Simulation summary

Calculations on Ca2 Nb1 O6 V1 in P-1 with r2SCAN+U yield an electron DOS effective mass of 1.9 m₀, a 300 K effective density of conduction-band states NC of 6.3e+19 per cm³, a CB1–CB2 separation within the CBM spin channel of 0.63 eV, a hole eff. mass of 6.3 m₀, a hole density-of-states effective mass of 11 m₀ and a Nv at room temperature of 8.8e+20 per cm³.